Simulation summary

Formula & Space group & System & Functional & Result & experiment \\
\hline
ordered Ge$_{0.75}$Si$_{0.25}$ & P3m1 & As replacing Si (As$_{Si}$) (site 2 of 2), 1 in every 8 substituted & PET-OMat-S (machine-learned potential) & substitution energy 0.16 eV & - \\
cubic GaP & - & S replacing P (S$_{P}$), 1 in every 16 substituted & DFT (PBE) & calculated largest gap near E$_F$ 1.337 eV; calculated energy separation between the highest filled and lowest empty states 0.000 eV & undoped GaP (zincblende, F-43m): band gap 2.35 eV (0 K) \\